Computed values

DFT-r2SCAN predicts that Cl_Si at the (211) twin boundary in C11b WSi$_{2}$ (Si substitutional site, 2.5 Å off the boundary plane, 1 solute/0.85 nm²) (remark: not checked against measurements) has a segregation energy from a substitutional site in bulk WSi2 (negative if bound) of -0.71 eV.
DFT-r2SCAN predicts that Mn substituting for W at the coincidence interface of tetragonal WSi2(110) with Ti-terminated TiN(111) (substituting on the most compressed W site, one solute atom per 0.71 nm², matched at 4:9 surface cells, rotated by 0.2°, TiN strained by 1.2% and 0.4%) (remark: not checked against measurements; an idealized interface, with no sites tried inside the TiN) has a segregation energy from a substitutional site in bulk WSi2 (negative if bound) of -0.07 eV.
RPBE gives S substituting for Si at the tetragonal WSi$_{2}$(110)/Ta-terminated WC-type TaN(0001) coincidence interface (one solute atom per 0.71 nm², with TaN strained 3.1% and 2.3% to fit a 4:9 surface-cell match at 0.2° rotation) (remark: not checked against measurements; an idealized interface, with no sites tried inside the TaN) a segregation energy from a substitutional site in bulk WSi2 (negative if bound) (most stable site) of -1.18 eV.
DFT-r2SCAN gives Si substituting for W at the coincidence interface of tetragonal WSi2(110) with Si-terminated 3C-SiC(111) (substituting on the most open W site, one antisite atom per 0.71 nm², matched at 4:9 surface cells, rotated by 0.2°, SiC strained by -1.7% and -2.5%) (remark: not checked against measurements; an idealized interface, with no sites tried inside the SiC) a segregation energy from a substitutional site in bulk WSi2 (negative if bound) of -3.24 eV.